Simulation summary

* Ba1 Cu1 In2 Sn1 [I4mm, No. 107]: r2SCAN rms Fermi velocity 0.75 ×10⁶ m/s, logarithmic average phonon frequency ω_log 9.9 meV, Allen–Dynes root-mean-square phonon frequency ω2 12 meV, λ⟨ω²⟩ 54 meV², phonon energy ħω where cumulative λ(ω) reaches λ/2 10 meV, phonon cutoff energy 21 meV
* ordered Mg0.5Hg0.5Se [R3m, No. 160], positive charge carriers (holes): r2SCAN with spin–orbit coupling (remark: The undoped crystal's own electrons and holes change the coefficient by 10 μV/K or more up to 10¹⁸ per cm³ at 600 K and up to 10¹⁹ at 900 K, and the second set's often at heavier doping and lower temperature too. Those values, of which some even have their sign reversed, hang on the gap, and on giving electrons and holes the same relaxation time. r2SCAN usually makes a gap too narrow. HSE06 gives these bands a gap of 1.00 eV) Seebeck coefficient S at T = 600 K and doping concentration 1e+18 cm⁻³ 586 uV/K, Seebeck coefficient S at T = 600 K and doping concentration 1e+19 cm⁻³ 410 uV/K, Seebeck coefficient S at T = 600 K and doping concentration 1e+20 cm⁻³ 229 uV/K, Seebeck coefficient S at T = 600 K and doping concentration 1e+21 cm⁻³ 90 uV/K
* Al1 Cu1 Ge1 Te4 [I-4, No. 82]: r2SCAN+rVV10 (remark: without LO-TO splitting) highest phonon wavenumber at q = 0 (without LO–TO splitting) 317 1/cm
* F6 Na1 Rb2 Rh1 [Fm-3m, No. 225], negative charge carriers (e⁻): r2SCAN with spin–orbit coupling Seebeck coefficient S at T = 300 K and doping concentration 1e+18 cm⁻³ -688 uV/K, Seebeck coefficient S at T = 300 K and doping concentration 1e+19 cm⁻³ -490 uV/K, Seebeck coefficient S at T = 300 K and doping concentration 1e+20 cm⁻³ -295 uV/K, Seebeck coefficient S at T = 300 K and doping concentration 1e+21 cm⁻³ -120 uV/K